DFT results

According to PBEsol, the (11-20) surface of wurtzite GaSb (space group P63mc) (8.6 Å film) has an electron affinity χ of 3.91 eV. When GaSb (F-43m) is measured, the electron affinity is 4.06 eV (approximate value).
According to r²SCAN+D3(BJ), P substituting for S (site 1 of 4) in TaMo3S8 (space group P-6m2) (1 in 24) has a substitution energy of 2.33 eV.
According to PBEsol, Pb substituting for Ta (site 1 of 2) in Zr2Ta3C5 (space group C2/m) (11.1% Pb) has a DOS within ~0.4 eV of E_F of 0.283 states/eV per atom.
At the PBE+D3(BJ) level, ScSbSe₂Te (space group R3m) shows an atomic volume of 26.1 Å3/atom.